DFT results

HSE06 on r2SCAN geometries predicts that a Ga atom (bonded to 5 O; 3.85 Å from the defect) at an O vacancy holding one H (charge +1; as H on metal; the missing O was bonded to 2 Ga; nearest metals Ga at 1.8 Å, Ga at 2.4 Å, Zn at 2.7 Å, Ga at 2.9 Å and Zn at 3.0 Å) in amorphous InGaZnO_x (In/Ga/Zn molar ratio 1/4/1) (remark: such values missed their lab check; a learned potential made the glass) has a ⁷¹Ga NMR quadrupolar coupling parameter C_Q of 15.5 MHz.
PBEsol predicts that the band of the bend of OH bonded to Si (mixed with the Si-O stretch of OH bonded to Si; the higher in wavenumber of 2 such; one mode per cell) at the reacting site before the step O-SiH2I* + H2O → O-SiH2(OH)* + HI (earlier: SiH2I2 binds at O-H and loses I as HI) on hydroxylated α-cristobalite SiO2(101) (single silanols, 4.9 OH/nm²) (lateral cell size 1.6 nm²) (remark: such values missed their lab check in r2SCAN+rVV10) has a harmonic frequency of 890 cm-1.
optB88-vdW//rev-vdW-DF2 predicts that SiH3SiHSiH3 adsorbed on Si-terminated PtSi(011) (axes b < a < c) precovered with 6.3 Cl per nm² (1.58 nm² cell) (remark: the same calculation in rev-vdW-DF2 missed its lab check on clean surfaces) has a reaction energy of formation from gaseous SiH4 and gaseous H2 of -0.04 eV and an E_ads − E_ads(clean surface), positive if weaker of 1.14 eV.
r2SCAN-D4/SMD//B3LYP-D4 gives Si–O bond cleavage by H2O in the titanium silicate cluster SiF3-OTi(OH)3 in aqueous solution (in neat water with 3 additional explicit waters, associative route) (remark: this method missed its lab check; the vibrations don't confirm a saddle; the metal has fewer neighbors than in many solids, so may react far more easily than its film; the metal may hold too few waters; forms with a further bridge, which can be much lower, were left out) a Gibbs energy of activation at 25 °C taken as the largest increase from the reactants or any preceding minimum of 45.4 kJ/mol and a decadic logarithm of the Eyring–Polanyi rate per bond in s⁻¹ at 25 °C in neat water of 4.8.
r2SCAN ΔSCF on r2SCAN+rVV10 geometries gives an Al atom (in C4H10AlO; bonded to O and C, and to 2 N of the surface) of reacted AlMe2(OiPr) (split into C4H10AlO (on Al and N) and CH3 (on Al)) on AlN(10-10) (clean surface) (adsorption density 0.59 nm⁻²) (remark: not checked against measurements; other products may be lower) an Al 2p3/2 core-level shift relative to Al bonded to O and 2 C in gas-phase AlMe2(OiPr) of -0.50 eV, an initial-state part of the Al 2p3/2 shift (relative to Al bonded to O and 2 C in gaseous AlMe2(OiPr)) of 1.02 eV and a final-state (screening) contribution to the Al 2p3/2 core-level binding-energy shift relative to Al bonded to O and 2 C in gaseous AlMe2(OiPr) of -1.52 eV.
LAK on r2SCAN geometries gives an O atom (bonded to 2 Ga and 2 Zn; 3.34 Å from the defect) at an O vacancy holding one H (charge +1; as H on metal; the missing O was bonded to 2 Ga and 1 Zn; nearest metals Zn at 1.9 Å, Ga at 2.0 Å, Ga at 3.1 Å, Zn at 3.3 Å and Zn at 3.5 Å) in amorphous Ga-Zn oxide (Ga:Zn = 1:1) (remark: such values missed their lab check; a learned potential made the glass; the sign means little, as η is near 1) a NQCC C_Q for ¹⁷O of -2.48 MHz.
ωB97M-V//ωB97X-D3(BJ) gives the gas-phase dissociation Cu(nacnac)(NCMe) → Cu(NCMe) + nacnac (NCMe: acetonitrile, nacnac: N,N'-dimethyl-2,4-pentanediiminato) (remark: not checked against measurements) a BDE at 0 K of 3.97 eV.
r2SCAN predicts that the Mg_{Si} defect in 4H-silicon carbide (4H polytype, charge -1, nearly C3v symmetry, local vibrational mode: the 3rd highest of 4, mostly of atoms other than the defect's Mg, in a phonon gap) (remark: its lab check passed, but had no case like this) has a harmonic vibrational frequency of 683 cm-1, a harmonic mode frequency ω (96-site supercell, Brillouin zone sampled at one point) of 709 cm-1, a harmonic wavenumber ν̃ of the ²⁶Mg-labelled defect (²⁶Mg replacing ²⁴Mg) of 682 cm-1 and a harmonic frequency with ¹³C replacing one ¹²C atom 2.09 Å from the defect's Mg of 668 cm-1.
r2SCAN-D4/SMD//B3LYP-D4 predicts that the aqueous cleavage of the Si-N bond of Si(NH2)2(OH)-NHSiH3 (a cluster model of silicon nitride) by F⁻ (6 further explicit waters, etchant at 1 mol/L, associative path) (remark: this method missed its lab check) has a reactant-complex free energy at 25 °C, referenced to the free reactants of 5.3 kJ/mol, a G(TS1) − G(separated reactants) for Si–F formation at 25 °C of 24.8 kJ/mol, a Gibbs free energy of the first intermediate (adduct) relative to the separated reactants at 25 °C of 17.1 kJ/mol, a ΔG of TS2 vs. separated reactants (H transfer, 25 °C) of 39.5 kJ/mol, a free energy of intermediate 2 (an adduct) with respect to the isolated reactants at 25 °C of 38.5 kJ/mol and a relative free energy of the product complex (PC) at 25 °C, with the sum of the isolated reactants set to zero of -28.1 kJ/mol.
ωB97M-V//ωB97X-D3(BJ) gives dissociative electron attachment to gas-phase BCl2(NiPr2) yielding Cl⁻ and BCl(NiPr2) (remark: not checked against measurements) a thermodynamic threshold (T = 0 K) of 1.57 eV.
B3LYP-D4/C-PCM with 12 explicit outer waters predicts that aqueous [Pb(C4H5O6)(H2O)3]⁺ (seesaw, singlet, ligand bound by 1 carboxyl O, protonated at alcohol O ×2 and carboxyl O; ligand, in any protonation state: L-tartrate) has a mean lead–carboxyl oxygen bond length of 2.442 angstrom, a ⟨r(Pb–OH2)⟩ of 2.533 angstrom, a number of H-bonds donated by the solute to the outer waters of 6 and a number of hydrogen bonds donated to the solute by outer-shell water molecules of 4.
HSE06-D3//r2SCAN+rVV10 predicts that atomic N adsorbed on GaN(10-10), with one OH on each top Ga and one H on each top N (coverage 1.01 per nm²) (remark: not checked against measurements; at best metastable, as a reacted form is lower in r2SCAN+rVV10; a bond of the surface opens) has an electronic adsorption energy ΔE_ads, exothermic negative of -1.13 eV and an E(adsorbate/surface) − E(surface) − ½E(N2) of 3.78 eV.
HSE06 ΔSCF on r2SCAN+rVV10 geometries predicts that a surface Si atom (bonded to 3 N, and to N of the adsorbate; 0.3 Å below the adsorbate-free surface's top heavy atom) beside reacted SiMe3(NHSiMe3) (split into C5H16NSi2 (on N and Si) and CH3 (on Si)) on pristine (0001) facet of β-phase Si3N4 (adsorption density 0.67 nm⁻²) (remark: its lab check passed, but had no case like this; the surface is metastable, as it has a lower form; other products may be lower) has a Si 2p3/2 binding energy (referenced to the vacuum level of the adsorbate-free surface, calibrated to one measured line) of 106.91 eV and an E_B(Si 2p3/2) − E_B(substrate Si 2p3/2) of 0.09 eV.
r2SCAN+rVV10 with HSE06 band edges + a polaron self-interaction correction gives the Be_{Ge} defect in cristobalite-like germanium diselenide in I-42d (under the most favourable growth conditions for the dopant, Δμ_Be = -1.88 eV and Δμ_Ge = -0.9 eV relative to the elemental phases) (remark: not checked against measurements) a formation energy E_f of the defect with charge -1 for a Fermi level at the top of the valence band of 2.29 eV.
r2SCAN+rVV10//rev-vdW-DF2 gives MoCl4 on the (321) surface of molybdenum precovered with 7.2 CO species per nm² (simulation cell of 1.11 nm² in the surface plane) (remark: the same calculation in rev-vdW-DF2 missed its lab check on clean surfaces; the layer rearranges into a higher form than its reference, and a lower one may exist) an adsorbate binding energy (negative = attractive) of -3.80 eV.
HSE06 on r2SCAN geometries predicts that a Zn atom (bonded to 4 O at 1.87 to 2.30 Å) in amorphous InGaZnO_x (In/Ga/Zn molar ratio 2/1/3) (sample 5, generated by quenching, no defect introduced) (remark: such values missed their lab check; a learned potential made the glass) has a C_Q (e²qQ/h) of ⁶⁷Zn of 38.2 MHz.